compound; space group; functional; remark; zone-center TO phonon frequency [cm-1]
Ag2WO4 (silver(I) tungstate); Pnn2; r2SCAN+rVV10; the highest polar mode's; 888
Cu3N (copper(I) nitride); Pm-3m; RPBE; the highest polar mode's; 596